Simulation summary

* Sr3SnAt2 [Immm, no. 71]: r²SCAN shifted to the HSE06 gap with spin–orbit coupling calculated energy difference ΔE (absorption onset minus band gap) 0.18 eV, direct optical absorption onset E_onset at 10 μm⁻¹ 1.32 eV, direct-transition absorption coefficient α(589 nm) 35 per μm, ideal solar cell efficiency for a 0.5 μm thick absorber with direct absorption only 4.8 %
* LiAg5Br2Cl4 [Amm2, no. 38]: r²SCAN+rVV10 electron effective mass m* 0.32 m₀
* Y2SnAs [R-3m, no. 166]: r²SCAN+rVV10 Y 4d projected DOS at the Fermi level (states/eV per Y atom) 0.37, Sn 5s projected DOS at the Fermi level (states/eV per Sn atom) 0.006, Sn 5p projected DOS at the Fermi level (states/eV per Sn atom) 0.46, As 4s projected DOS at the Fermi level (states/eV per As atom) 0.003, As 4p projected DOS at the Fermi level (states/eV per As atom) 0.031
* Sr2HfTcO6 [Fm-3m]: r2SCAN electric field gradient Vzz at O 3.22 ×10²¹ V/m², (Vxx − Vyy)/Vzz at the O site 0.08, magnitude of e²qQ/h at the O site 1.99 MHz, O NQR frequency ν_NQR (highest line) 0.598 MHz
* Ba4CaMg3 [Pmmm, no. 47]: r2SCAN bulk modulus B0 15 GPa
* SrCuOSe [P6_3mc, no. 186]: r2SCAN ε″ (interband, 0.5 eV) 15, ε″ (interband, 0.75 eV) 16, ε″ (interband, 1 eV) 5.0, ε″ (interband, 1.25 eV) 0.44, ε″ (interband, 1.5 eV) 1.6, ε″ (interband, 2 eV) 2.2
* Sr2Pt2Bi [C2/c, no. 15]: r²SCAN+rVV10 ρλ figure of merit along the worst transport axis 40.0 ×10⁻¹⁶ Ω m²
* Ca3N4 [C2/m, no. 12]: r2SCAN Ca 3d projected DOS at the Fermi level (states/eV per Ca atom) 0.083, N 2p projected DOS at the Fermi level (states/eV per N atom) 0.37
* V3Pd6Pt2 [P-1]: r2SCAN maximum integrated spin magnetization within an atomic sphere 1.58 μB
* RbPSe3 [P3_121, no. 152]: r²SCAN+rVV10 bulk modulus B0 18 GPa
* MgMnAl9 [P63/mmc]: r2SCAN net magnetization 0.12 T, spin polarization at the Fermi level -41 %
* BiInBr6 [C2]: r²SCAN shifted to the HSE06 gap with spin–orbit coupling long-wavelength index of refraction 2.18, electronic contribution to the dielectric constant 4.75, refractive index at 589 nm 2.32, double refraction at long wavelengths 0.061, birefringence value (Δn) at λ = 589 nm 0.077, Abbe number 9.6
* MgCoCr4O8 [I-4m2, no. 119]: r²SCAN+U energy separation to the next valence band of the same spin 0.06 eV
* BaLa3 [P4/mmm, no. 123]: r2SCAN Ba 5d projected DOS at the Fermi level (states/eV per Ba atom) 0.88, La 5d projected DOS at the Fermi level (states/eV per La atom) 0.88, La 4f projected DOS at the Fermi level (states/eV per La atom) 0.082
* TbSb2 [Cmce, no. 64]: r²SCAN+rVV10 formation energy per atom -0.91 eV per atom
* Rb6Te2O9 [C2/c, no. 15]: r2SCAN stiffness coefficient c44 17.3 GPa, stiffness coefficient c55 18.0 GPa, stiffness coefficient c66 5.7 GPa, stiffness coefficient c15 2.0 GPa, stiffness coefficient c25 0.8 GPa, stiffness coefficient c35 1.1 GPa
* LiYPb2 [P4/mmm, no. 123]: r2SCAN bare intraband plasma frequency ħω_p 5.34 eV, lowest of the three principal unscreened plasma energies 4.57 eV, lowest plasmon energy 12.73 eV, quasi-static Q_LSPR (−ε1/ε2) at 633 nm 0.72, total solar absorptance of an opaque surface 33 %, T_vis of a 10 nm film 33 %
* TiAgZn4 [P6/mmm, no. 191]: r2SCAN bare intraband plasma frequency ħω_p 4.94 eV, lowest of the three principal unscreened plasma energies 4.46 eV, lowest plasmon energy 13.92 eV, total solar absorptance of an opaque surface 45 %, T_vis of a 10 nm film 34 %, width of the hyperbolic frequency range 0.00 eV
* Ta4GaC2P [P-6m2, no. 187]: r2SCAN volume-normalised absorption cross-section of a small spherical particle in water over 400–700 nm 12 μm²/μm³, volume-normalised absorption cross-section of a small spherical particle in water over 700–1350 nm 5.9 μm²/μm³
* CsLi2CeCl6 [R-3]: r²SCAN+U electric field gradient Vzz at Cs -8.73 ×10²¹ V/m², (Vxx − Vyy)/Vzz at the Cs site 0.00, magnitude of e²qQ/h at the Cs site 0.724 MHz, Cs NQR frequency ν_NQR (highest line) 0.155 MHz, electric field gradient Vzz at Li 0.005 ×10²¹ V/m², (Vxx − Vyy)/Vzz at the Li site 0.00
* ZrTa5Nb6 [Immm, no. 71]: r2SCAN width of the hyperbolic frequency range 0.00 eV, average interband dielectric loss factor ε″ over the 800–2500 nm band 21
* AgSnSbS4 [Imma]: r2SCAN electric field gradient Vzz at Ag 2.65 ×10²¹ V/m², (Vxx − Vyy)/Vzz at the Ag site 0.14, electric field gradient Vzz at Sn -5.66 ×10²¹ V/m², (Vxx − Vyy)/Vzz at the Sn site 0.36, electric field gradient Vzz at Sb 2.23 ×10²¹ V/m², (Vxx − Vyy)/Vzz at the Sb site 0.80
* CaRh6Sn3Si [P-6m2, no. 187]: r2SCAN reflectivity at 450 nm 51 %, reflectivity at 550 nm 53 %, reflectivity at 633 nm 54 %, reflectivity at 650 nm 55 %
* NiTcO2 [C2/m, no. 12]: r²SCAN+U electric field gradient Vzz at Ni 4.37 ×10²¹ V/m², (Vxx − Vyy)/Vzz at the Ni site 0.97, magnitude of e²qQ/h at the Ni site 17.1 MHz, Ni NQR frequency ν_NQR (highest line) 9.82 MHz, electric field gradient Vzz at Tc 23.2 ×10²¹ V/m², (Vxx − Vyy)/Vzz at the Tc site 0.17